First-principles data

Experimentally, ZrTe2 (P-3m1) has a density of 6.38 g/cm³ and a cohesive energy of 4.58 eV per atom (heats of formation). According to DFT (r2SCAN), cubic zirconium ditelluride (No. 227) has a density of 5.91 g/cm³, an energy above competing phases of 20 meV/atom, a cohesive energy of 4.46 eV/atom and a states at Fermi level of 0.05 per eV per atom.
According to DFT (r2SCAN), the (100) surface of TiSnO4 (I41md) has an ionization potential of 7.91 eV.